{"formula": "Br2 adsorbed on bare TiN(100)", "case": "coverage 0.86 per nm², reacted: split into 2 × Br (on Ti), 1 Br-Br bond opened", "xc": "vdW-DF2", "remark": "the same calculation in r2SCAN+rVV10 missed its lab check", "reactive chemisorption energy, gas-phase reference (negative = exothermic) [eV]": -4.45}
{"formula": "SiOCH, modeled as methylated amorphous SiO2 with 2.8 Si-CH3 and 1.4 OH per nm²", "case": "reaction O-H* + Mo(cht)(CO)3 → O-Mo(CO)3(cht·H)* (Mo(cht)(CO)3 = tricarbonyl(cycloheptatriene)molybdenum), 1.45 nm² cell, gas at 10 Pa", "xc": "transition-state theory on optB88-vdW//r2SCAN+rVV10", "remark": "r2SCAN+rVV10 missed its lab check on sticking probabilities; a lower path may exist; a structure isn't fully relaxed; one patch of a glass that a learned potential made; the slab may have a lower form", "Arrhenius activation energy referenced to the adsorbed state at 250 °C [eV]": 0.76, "log10[k(250 °C)/s⁻¹] for the adsorbed precursor state reacting": 4.6, "log10 of the backward rate constant (s⁻¹) at 250 °C": 6.9, "log10 of the forward rate per site in s⁻¹ at 250 °C, ignoring the reverse reaction": -1.3}
{"formula": "sublimation In2(C7H10F6NO2)2(Me)4(s) → In2(C7H10F6NO2)2(Me)4(g) (C7H10F6NO2 has SMILES COCCNCC([O-])(C(F)(F)F)C(F)(F)F)", "case": "molecular crystal, space group P21/c, 2 formula units per primitive cell", "xc": "r2SCAN+rVV10//rev-vdW-DF2", "remark": "the same calculation in rev-vdW-DF2 missed its lab check on differences between like compounds", "ΔE_sub (static, no vibrations) [kJ mol⁻¹]": 184.5, "sublimation enthalpy ΔH_sub at 298 K [kJ mol⁻¹]": 177.9}
{"formula": "amorphous phase of In-Ga-Zn-O with 2:1:2 cation stoichiometry", "case": "In atom (neighbours O at 2.09, 2.12, 2.20, 2.21 and 2.25 Å; nearest metal In at 3.09 Å; 2.49 Å from the defect) at an O vacancy holding two H (charge +1; as two H on metals; the missing O was bonded to 3 In and 1 Zn; nearest metals In at 2.0 Å, Zn at 2.1 Å, In at 2.3 Å, In at 2.5 Å and Zn at 3.6 Å)", "xc": "LAK on r2SCAN geometries", "remark": "a learned potential made the glass; the structure isn't a minimum in HSE06; this form is never the stable one in HSE06", "integrated s spin density within the atom's PAW sphere [electrons]": -0.002, "p-orbital spin population in the atom's PAW sphere [electrons]": -0.001, "d-orbital spin population in the atom's PAW sphere [electrons]": 0.002}
{"formula": "isolated neutral Lu–Os atom pair", "case": "lowest electronic state found, spin-unrestricted", "xc": "scalar-relativistic LDA", "remark": "unlike r2SCAN's", "number of spin-up minus spin-down electrons with the atoms 0.45 Å apart": 3, "number of spin-up minus spin-down electrons with the atoms 0.5 Å apart": 3}
{"formula": "amorphous-phase InGaZnO4", "case": "O atom (bonded to 2 In and 2 Zn at 1.97 to 2.19 Å), defect-free, quenched sample 1", "xc": "HSE06 on r2SCAN geometries", "remark": "such values missed their lab check; a learned potential made the glass", "¹⁷O quadrupolar coupling constant C_Q [MHz]": -3.06}
{"formula": "tricarbonyl(1,3-cyclohexadiene)ruthenium adsorbed on Ru(0001), with a quarter layer of O in hcp hollows (2×2)", "case": "coverage 0.99 per nm², intact", "xc": "vdW-DF2", "nearest adsorbate Ru–surface Ru bond distance [angstrom]": 2.84}
{"formula": "hydrogen interstitial in a-In2O3", "case": "180-atom sample no. 1, Fermi level at the conduction band minimum, against ½H2", "xc": "HISS", "remark": "a learned potential made the glass; the activation energy is too high, to judge by measurements", "E_f + Em (lowest formation energy, long-range migration barrier), q = +1 [eV]": 0.02}
{"formula": "monoclinic (P21/c) HfO2 with Sc on 3.12% of the cation sites and F on 1.56% of the anion sites", "case": "stress-free, one quasi-random Hf31ScO63F cell", "xc": "HSE06", "remark": "not checked against measurements", "calculated band gap (counting any defect levels) [eV]": 5.74}
{"formula": "OH-terminated amorphous Al2O3 (7.2 OH nm⁻²)", "case": "reaction O-H* + HfCl4 → O-HfCl3* + HCl at a full inhibitor layer of acetic acid (bound by AcOH + OH* → C2H3O2* + H2O; 5.4 per nm²), less one molecule per cell,, 1.11 nm² cell", "xc": "r2SCAN+rVV10", "remark": "not checked against measurements; one patch of a glass that a learned potential made; the reference layer relaxed to a lower form; the slab has a lower form", "ETS relative to the separated reactants [eV]": 0.20, "activation barrier relative to the adsorbed state [eV]": 1.94, "TS energy on the inhibited surface relative to that on the uninhibited surface, each at its best site [eV]": 1.89, "net reaction energy with reactants and products at infinite separation [eV]": -0.29}
{"formula": "Nb(110) with its terrace covered by 0.8 F per nm²", "case": "etch step *NbO + *F → NbOF(g) (the Nb is an adatom, and takes F from the terrace), 1.23 nm² cell", "xc": "r2SCAN+rVV10", "remark": "not checked against measurements", "energy of reaction to the adsorbed products, desorption energy not included [eV]": 0.28, "reaction energy to the adsorbed product in its most stable configuration found [eV]": -0.15}
{"formula": "amorphous In-Ga-Zn oxide (In:Ga:Zn = 5:1:6)", "case": "O atom (bonded to 2 In, 1 Ga and 1 Zn; 3.97 Å from the defect) at interstitial H (charge +1; as a hydroxyl; nearest metals Zn at 2.4 Å, Zn at 2.6 Å, In at 2.7 Å, In at 2.9 Å and Zn at 3.0 Å)", "xc": "r2SCAN", "remark": "not checked against measurements; a learned potential made the glass; without the cell's charged background, about 0.2 eV higher per unit of positive charge; with the core hole its sign may differ", "O 1s binding energy shift without final-state effects, relative to the O average in the defect-free film [eV]": -0.05, "initial-state chemical shift of the O 1s XPS binding energy from the same atom's defect-free value [eV]": 0.10}